DFT results

compound & symmetry & method & remark & Pugh's ductility index (B/G) & longitudinal sound velocity [km/s] & transverse sound velocity [km/s] & Debye velocity [km/s] & Debye temperature TD [K] & κ_min [W m-1 K-1] \\
\hline
Ni2VO3(PO4) & Cm & r²SCAN+U & - & 2.28 & 7.13 & 3.75 & 4.19 & 560 & 1.6 \\
V4MnRu3 & P4/mmm & r2SCAN & metallic, and in good metals electrons carry most of the heat & 1.83 & 6.05 & 3.40 & 3.78 & 475 & 1.3 \\